[DFT (r2SCAN)] monoclinic ordered Cs₀.₅Rb₀.₅AuTeSe₂ (space group C2, no. 5): minimum first-shell distance around Rb = 3.526 Å, longest Rb bond length in the first coordination shell = 4.001 Å
[hybrid DFT (HSE06)] monoclinic Rb₃NaAuICl₂ (space group Pm, no. 6): minimum first-shell distance around Rb = 3.236 Å, longest Rb bond length in the first coordination shell = 3.681 Å